[r2SCAN meta-GGA] AgMnSe2 in P-3m1, (10-10) surface, 9.8 Å film: density of electronic states g(E) within roughly 0.2 eV on either side of the Fermi level = 0.285 states/eV per atom, spin polarization near EF = 99.42 %, largest local spin magnetic moment μ_spin = 4.324 Bohr magnetons
[PET-OMAD-S (machine-learned potential)] Au2SnBi in P-6m2, no. 187, (11-20) slab, 6.7 Å slab: surface energy γ = 0.64 J m⁻²
[vdW-DF2] AsSe2 in C2/m, no. 12, nanosheet, number of layers: 1: E_vac − E_VBM = 5.25 eV
[revTPSS] Rb6BiAsS8 in P-43m, no. 215: atomic volume = 33.4 Å³ per atom